{"compound": "otherwise clean Si(001)-(2×1) with one C substituent in the nearest equivalent top site unbonded to the site", "system": "reaction SiH2* → SiH* + H* (decomposition of an adsorbed fragment; the group's H moves to a surface Si atom that is two bonds from its site) bridging the two atoms of one dimer (Si and Si), lateral cell area of 2.36 nm²", "method": "transition-state theory on r²SCAN+rVV10", "remark": "this method missed its lab check on barriers; the path was followed in a higher electronic state", "log10 k (k in s⁻¹) at 400 °C": 5.0, "log10 k (k in s⁻¹) at 600 °C": 6.8, "log10 k (k in s⁻¹) at 800 °C": 8.0, "log10 k (k in s⁻¹) at 1000 °C": 8.8}
{"compound": "β-Si3N4(0001) with mixed NH2 (6.0 per nm²) and NH (6.0 per nm²) termination", "system": "reaction N-H* + Si2Cl6 → N-SiCl3* + SiHCl3 (first ligand exchange; SiCl3 = trichlorosilyl), lateral cell area of 1.50 nm²", "method": "transition-state theory on rev-vdW-DF2//r²SCAN+rVV10", "remark": "r2SCAN+rVV10 missed its lab check on barriers; a higher saddle may lie on the way; other bonds change too", "lg(k/s⁻¹), adsorbed state → TS, at 100 °C": -1.2, "lg(k/s⁻¹), adsorbed state → TS, at 200 °C": 1.9, "lg(k/s⁻¹), adsorbed state → TS, at 300 °C": 4.0, "lg(k/s⁻¹), adsorbed state → TS, at 400 °C": 5.4}